Simulation summary

CaAl2P2 (space group R-3m, no. 166) / SevenNet-0 (machine-learned potential) / B_0: 75 GPa